Computed values

bare RuAl(110) surface, ordered monolayer of the carboxylic acid C13H26O2 (R-COOH → RCOO* + ½ H2, R = dodecyl) / r²SCAN+rVV10 on rev-vdW-DF2 geometries (remark: not checked against measurements; r2SCAN+rVV10's magnetism here may be an artefact; a small difference, which magnifies errors) / differential reaction energy per molecule from 3.19 to 3.99 molecules/nm² (negative = favorable): -2.5 eV / differential reaction energy per molecule from 3.99 to 5.32 molecules/nm² (negative = favorable): -2.7 eV
bare ZrN(100) surface, ordered monolayer of the phosphonic acid C18H39O3P (R-PO(OH)2 → RPO3H* + ½ H2, R = octadecyl) / r²SCAN+rVV10 on rev-vdW-DF2 geometries (remark: not checked against measurements; a small difference, which magnifies errors) / differential reaction energy per molecule from 3.18 to 3.82 molecules/nm² (negative = favorable): -6.6 eV / differential reaction energy per molecule from 3.82 to 4.77 molecules/nm² (negative = favorable): -5.1 eV
bare (101) surface of anatase TiO$_2$, ordered monolayer of the thiol C7H8S (R-SH → RS* + H*, R = benzyl, H* on a surface anion) / rev-vdW-DF2 (remark: not checked against measurements; a small difference, which magnifies errors; at one density or more, protons moved, so the layer isn't quite the equation's product) / differential reaction energy per molecule from 2.58 to 3.45 molecules/nm² (negative = favorable): -1.1 eV / differential reaction energy per molecule from 3.45 to 5.17 molecules/nm² (negative = favorable): -0.5 eV
bare Ir(111), ordered monolayer of the phosphonic acid C11H26NO3P (R-PO(OH)2 → RPO3H* + ½ H2, R = 11-aminoundecyl) / optB88-vdW on rev-vdW-DF2 geometries (remark: not checked against measurements; a thicker slab probably binds a little more strongly; a small difference, which magnifies errors) / differential reaction energy per molecule from 3.93 to 4.49 molecules/nm² (negative = favorable): -2.6 eV / differential reaction energy per molecule from 4.49 to 5.24 molecules/nm² (negative = favorable): -1.8 eV
bare Pt(111), ordered monolayer of the thiol C11H24OS (R-SH → RS* + ½ H2, R = 11-hydroxyundecyl) / r²SCAN+rVV10 on rev-vdW-DF2 geometries (remark: not checked against measurements; a small difference, which magnifies errors) / differential reaction energy per molecule from 3.75 to 4.28 molecules/nm² (negative = favorable): -2.3 eV / differential reaction energy per molecule from 4.28 to 5.00 molecules/nm² (negative = favorable): -1.6 eV
(111) face of bare silver, ordered monolayer of the alcohol C4H10O (R-OH → RO* + ½ H2, R = butyl) / rev-vdW-DF2 (remark: not checked against measurements; a small difference, which magnifies errors) / differential reaction energy per molecule from 3.97 to 4.63 molecules/nm² (negative = favorable): -0.1 eV / differential reaction energy per molecule from 4.63 to 5.56 molecules/nm² (negative = favorable): 0.2 eV
bare RuO$_2$(110) surface, ordered monolayer of the phosphonic acid C6H7O3P (R-PO(OH)2 → RPO3H* + H*, R = phenyl, H* on a surface anion) / BEEF-vdW on rev-vdW-DF2 geometries (remark: not checked against measurements; r2SCAN+rVV10's magnetism here may be an artefact; a small difference, which magnifies errors; at one density or more, not every molecule is bonded to the surface; at one density or more, protons moved, so the layer isn't quite the equation's product; at one density or more, without spin, though the layer may be magnetic) / differential reaction energy per molecule from 3.40 to 5.10 molecules/nm² (negative = favorable): 0.2 eV
bare rutile GeO$_2$(110), ordered monolayer of the phosphonic acid C8H19O3P (R-PO(OH)2 → RPO3H* + H*, R = octyl, H* on a surface anion) / r²SCAN+rVV10 on rev-vdW-DF2 geometries (remark: not checked against measurements; sensitive to the slab's thickness; a small difference, which magnifies errors; at one density or more, not every molecule is bonded to the surface; at one density or more, a proton has passed between the heads, so the equation gives their average form) / differential reaction energy per molecule from 3.74 to 4.20 molecules/nm² (negative = favorable): -1.7 eV
bare rutile SnO$_2$(110), ordered monolayer of the carboxylic acid C12H25NO2 (R-COOH → RCOO* + H*, R = 11-aminoundecyl, H* on a surface anion) / optB88-vdW on rev-vdW-DF2 geometries (remark: not checked against measurements; sensitive to the slab's thickness; a small difference, which magnifies errors) / differential reaction energy per molecule from 2.33 to 3.11 molecules/nm² (negative = favorable): -3.2 eV
(111) face of bare aluminum, ordered monolayer of the thiol C12H10S (R-SH → RS* + ½ H2, R = biphenyl-4-yl) / r²SCAN+rVV10 on rev-vdW-DF2 geometries (remark: not checked against measurements; a thicker slab binds a little more weakly; a small difference, which magnifies errors) / differential reaction energy per molecule from 3.63 to 4.15 molecules/nm² (negative = favorable): -0.9 eV / differential reaction energy per molecule from 4.15 to 4.84 molecules/nm² (negative = favorable): -1.3 eV
bare CoSi2(111), ending in a Si-Co-Si trilayer, ordered monolayer of the phosphonic acid C8H19O3P (R-PO(OH)2 → RPO3H* + ½ H2, R = octyl) / optB88-vdW on rev-vdW-DF2 geometries (remark: not checked against measurements; a small difference, which magnifies errors; at one density or more, a packing that reacted further is lower, so the layer may not last; at one density or more, a proton has passed between the heads, so the equation gives their average form; at one density or more, includes a rearrangement of the surface) / differential reaction energy per molecule from 3.28 to 4.10 molecules/nm² (negative = favorable): -3.2 eV
(0001) face of bare rhenium, ordered monolayer of the amine C6H7N (R-NH2 → RNH2*, R = phenyl) / r²SCAN+rVV10 on rev-vdW-DF2 geometries (remark: not checked against measurements; a small difference, which magnifies errors; at one density or more, not every molecule is bonded to the surface; at one density or more, a ring has leant over, and binds through its carbons) / differential reaction energy per molecule from 3.81 to 4.36 molecules/nm² (negative = favorable): 1.3 eV
(111) face of bare rhodium, ordered monolayer of the thiol C12H23F3S (R-SH → RS* + ½ H2, R = 12,12,12-trifluorododecyl) / r²SCAN+rVV10 on rev-vdW-DF2 geometries (remark: not checked against measurements; a small difference, which magnifies errors) / differential reaction energy per molecule from 3.22 to 4.02 molecules/nm² (negative = favorable): -3.3 eV / differential reaction energy per molecule from 4.02 to 4.60 molecules/nm² (negative = favorable): -2.4 eV
hydroxylated α-Al$_2$O$_3$(1$\bar{1}$02) with 4.1 terminal and 4.1 bridging OH per nm², ordered monolayer of the aminosilane C8H21NSi (O-H* + R-SiMe2(NMe2) → O-SiMe2R* + HNMe2, R = butyl) / BEEF-vdW on rev-vdW-DF2 geometries (remark: not checked against measurements; a small difference, which magnifies errors) / differential reaction energy per molecule from 2.05 to 2.74 molecules/nm² (negative = favorable): -0.5 eV
(0001) face of bare titanium, ordered monolayer of the thiol C6H6S (R-SH → RS* + ½ H2, R = phenyl) / rev-vdW-DF2 (remark: not checked against measurements; r2SCAN+rVV10's magnetism here may be an artefact; a small difference, which magnifies errors; at one density or more, a ring has leant over, and binds through its carbons; at one density or more, without spin, though the layer may be magnetic; at one density or more, a packing with broken molecules is lower, so the layer may not last) / differential reaction energy per molecule from 3.85 to 4.49 molecules/nm² (negative = favorable): -1.4 eV
H-terminated Si(111) (one H per surface Si atom), ordered monolayer of the alkene C9H10 (Si-H* + R-CH=CH2 → Si-CH2CH2R*, R = benzyl) / rev-vdW-DF2 (remark: not checked against measurements; a small difference, which magnifies errors) / differential reaction energy per molecule from 3.13 to 3.91 molecules/nm² (negative = favorable): -1.9 eV / differential reaction energy per molecule from 3.91 to 5.21 molecules/nm² (negative = favorable): -0.2 eV
bare Ni(111), ordered monolayer of the alkyne C20H38 (R-C≡CH → RCC* + ½ H2, R = octadecyl) / optB88-vdW on rev-vdW-DF2 geometries (remark: not checked against measurements; a small difference, which magnifies errors) / differential reaction energy per molecule from 3.85 to 4.81 molecules/nm² (negative = favorable): -3.3 eV / differential reaction energy per molecule from 4.81 to 5.50 molecules/nm² (negative = favorable): -4.2 eV
bare NiAl(110) surface, ordered monolayer of the carboxylic acid C3H6O2 (R-COOH → RCOO* + ½ H2, R = ethyl) / r²SCAN+rVV10 on rev-vdW-DF2 geometries (remark: not checked against measurements; a small difference, which magnifies errors) / differential reaction energy per molecule from 3.46 to 4.33 molecules/nm² (negative = favorable): -1.6 eV
bare TiN(100), ordered monolayer of the thiol C8H18S (R-SH → RS* + ½ H2, R = octyl) / BEEF-vdW on rev-vdW-DF2 geometries (remark: not checked against measurements; a small difference, which magnifies errors) / differential reaction energy per molecule from 3.20 to 3.74 molecules/nm² (negative = favorable): -1.2 eV
bare monoclinic HfO2(001), ordered monolayer of the thiol C6HF5S (R-SH → RS* + H*, R = pentafluorophenyl, H* on a surface anion) / rev-vdW-DF2 (remark: not checked against measurements; the surface may rebuild to a lower form; a small difference, which magnifies errors; at one density or more, includes a rearrangement of the surface; at one density or more, the reference surface relaxed to a lower form) / differential reaction energy per molecule from 1.90 to 2.53 molecules/nm² (negative = favorable): -1.6 eV